r2SCAN predicts that HfZr$_2$SiC$_4$ (P3m1) has an a of 3.461 Å and a c of 11.44 Å. PBEsol predicts that a neutral $\mathrm{Y_{i}}$ center in Y$_2$Pd$_4$ZnSi$_3$ (P$\bar{4}$m2) (30-atom cell, chemical potentials of the pure elements) has a formation energy E$_f$ of 3.21 eV. PBEsol predicts that a (001)-oriented film of TiTa$_2$W$_8$ (roughly 14 angstroms thick, using the ordered phase's crystallographic axes, outermost tungsten atoms replaced by niobium) has a DOS within ~0.2 eV of E$_F$ of 0.752 states/eV per atom. PBEsol predicts that BiAsS$_3$ (Pnma) has a mean atomic volume of 22.6 Å3/atom.